First-principles data

compound; symmetry; case; theory; remark; vF (Fermi-surface average) [×10⁵ m/s]
Cu4Hf3Si2; P-62m; cell and coordinates from the r²SCAN meta-GGA; DFT-PBEsol; -; 3.11
Heusler AlCu2Zr; -; cell and coordinates from the r²SCAN meta-GGA; r2SCAN with spin–orbit coupling; -; 7.53
AlBW; Cmcm; geometry optimized at the r²SCAN level, axis convention c < a < b; DFT-r2SCAN; -; 5.70
Cu2Ge2Y; I4/mmm; cell and coordinates from the r²SCAN meta-GGA; DFT-r2SCAN; -; 8.37
LaRhIn; P-62m; r2SCAN structure; LAK; -; 3.77
NbNiP2; Pnma; structure optimized with r2SCAN, axes chosen so that c > a > b; DFT-r2SCAN; -; 3.95
In2LaRh; Cmcm; crystal structure from r2SCAN, cell edges a, c, b in order of increasing length; DFT-HSE06; -; 6.68
Nb5Te4; I4/m; cell and coordinates from the r²SCAN meta-GGA; DFT-r2SCAN; -; 3.75
MAX-phase GaNTi2; -; cell and coordinates from the r²SCAN meta-GGA; DFT-HSE06; -; 5.51
LuRh; Pm-3m; r2SCAN structure; DFT-r2SCAN; -; 7.55
Al2Sn2Sr3; Immm; r2SCAN-relaxed structure, a < b < c; DFT-PBEsol; -; 4.84
AlMg3Pt2; Fd-3m; cell and coordinates from the r²SCAN meta-GGA; DFT-HSE06; -; 7.35
AgCl3Cs; I4/mmm; cell and coordinates from the r²SCAN meta-GGA; LAK; without dispersion, so weakly bound layers or chains may lie too far apart; 4.86
AsCoHf; Pnma; structure optimized with r2SCAN, axes chosen so that c > a > b; DFT-PBEsol; its Fermi surface is small, so slight doping could change this greatly; 2.42
AlB2; P6/mmm; r2SCAN structure; DFT-HSE06; -; 17.0
PbS6Ta3; P6_3/mcm; cell and coordinates from the r²SCAN meta-GGA; DFT-PBEsol; -; 3.98
B2 LuZn; -; cell and coordinates from the r²SCAN meta-GGA; DFT-r2SCAN; -; 6.04
LiPt; P-6m2; r2SCAN structure; DFT-r2SCAN; -; 9.82
rutile NbO2; -; cell and coordinates from the r²SCAN meta-GGA; LAK; the lattice has imaginary phonons at 295 K in one or more functionals; 4.88
CdCu2Zr; Fm-3m; cell and coordinates from the r²SCAN meta-GGA; LAK; -; 6.07
AsLaRh; I4_1md; cell and coordinates from the r²SCAN meta-GGA; r2SCAN with spin–orbit coupling; -; 4.13
PtSiY; Pnma; structure optimized with r2SCAN, axes chosen so that c > a > b; LAK; -; 5.96
BaIn2Pt; Cmcm; crystal structure from r2SCAN, cell edges a, c, b in order of increasing length; LAK; -; 6.43
P2Pd2Sr; I4/mmm; cell and coordinates from the r²SCAN meta-GGA; DFT-HSE06; -; 8.03